First-principles data

According to G0W0@r2SCAN + r2SCAN relaxation energies, Au on Dy's site in cubic Dy2O3 (on the 24d site with 6 O neighbours at a mean 2.28 Å) (remark: spin-orbit coupling matters here, and is left out; less sure for a partly filled d or f shell; may be too deep; the host's gap may be too narrow; not converged with the cell's size; not checked against measurements) has a trap level E_t − E_v (2−/0) of 2.69 eV.